DFT results

α-quartz GeO2 [P3221] was studied in PBEsol, where its lattice constant a equals 4.988 Å, its c lattice constant equals 5.691 Å, its density equals 4.251 g/cc, its mean NN distance equals 1.752 Å and its avg. distance from Ge to its 4 NNs equals 1.755 Å. Experimentally, it has a = 4.987, c = 5.652 Å (α-quartz type, 299 K) and a density of 4.2797 g/cm³ (α-quartz type, 299 K, X-ray density).

Within r²SCAN, aluminum on the nickel site in CuNiSb2 [P-3m1] (25% Al) is found to have a lattice constant a of 4.134 Å, a c lattice constant of 5.134 Å, an average of the 8 shortest interatomic distances from the doping site of 2.724 Å and a volumetric strain based on volume per atom of 4.152 %.